At the DFT-r2SCAN level, TaPd₅Al₂ (I4/mmm) shows an elastic constant C11 of 263 GPa, an elastic constant C12 of 157 GPa, an elastic constant C13 of 172 GPa, an elastic constant C33 of 249 GPa, an elastic constant C44 of 110 GPa and an elastic constant C66 of 94.7 GPa.